Computed values

| formula | theory | result |
|---|---|---|
| S-doped Ir Σ17(410) grain boundary (structure II, dopants at both interstitial site 1 and the open substitutional site) | PET-MAD (a learned potential) | ΔE_seg per defect -2.28 eV; GB excess volume 1.42 angstrom |
| (11-23) grain boundary in ruthenium with carbon occupying interstitial position 1 | PET-MAD (a learned potential) | ΔE_seg per defect -1.00 eV; grain boundary energy per unit area 1.04 J m-2; GB excess volume 0.436 angstrom |
| (10-11) grain boundary in ruthenium with phosphorus occupying interstitial position 3 | PET-MAD (a learned potential) | ΔE_seg per defect 0.0827 eV; GB excess volume 1.02 angstrom |
| variant 2 of the Ru (10-13) GB with S replacing the host atom at the large-volume site | PET-MAD (a learned potential) | ΔE_seg per defect 0.116 eV; grain boundary energy per unit area 0.999 J m-2; GB excess volume 0.782 angstrom |
| Ir Σ3(111) with substitutional Si at one expanded and one compressed GB site in a cell of 2 times the boundary area | LDA (Quantum ESPRESSO, on a learned potential's structure, grain ang: 13, mesh ang: 40) | ΔE_seg per defect -0.79 eV; grain boundary energy per unit area -1.81 J m-2 |
| Σ5(310) grain boundary in Mo with S for its roomy atom and its tight atom taken out, in a 2-fold cell | PET-MAD (a learned potential) | ΔE_seg per defect -0.892 eV; GB excess volume 0.964 angstrom |
| a Σ27(115) grain boundary in Rh with F in hole 1 and F for its roomy atom | PET-MAD (a learned potential) | ΔE_seg per defect -2.11 eV; grain boundary energy per unit area -2.34 J m-2; GB excess volume 1.45 angstrom |
| Mo Σ13(510) GB with co-segregated interstitial S (site 1) and interstitial O (site 2) | PET-MAD (a learned potential, grain ang: 20, relaxed ang: 14) | ΔE_seg per defect -2.60 eV; grain boundary energy per unit area -1.62 J m-2; GB excess volume 0.688 angstrom |
| a (10-11) grain boundary in Ru with its roomy atom taken out, in a 2-fold cell | r2SCAN (our DFT code, relaxing) | ΔE_seg per defect 0.16 eV; grain boundary energy per unit area 2.42 J m-2; GB excess volume 0.540 angstrom; RA product 0.6614 fΩ m² |
| a Σ27(115) grain boundary in Cu with S for its tight atom | DFT-r2SCAN | ΔE_seg per defect -0.5 eV; grain boundary energy per unit area 0.322 J m-2; GB excess volume 1.33 angstrom; RA product 0.7512 fΩ m² |
| Σ5(210) CSL boundary in Co decorated with B at interstice no. 1 | r2SCAN (our DFT code, relaxing) | ΔE_seg per defect -2.28 eV; grain boundary energy per unit area -1.18 J m-2; GB excess volume 0.418 angstrom; RA product 0.6184 fΩ m² |
| Σ3(112) GB of Cu with S_i at site 1, O_i at site 2 and O_Cu at the tight site | LDA (VASP, on a learned potential's structure) | ΔE_seg per defect -0.754 eV; grain boundary energy per unit area -1.66 J m-2 |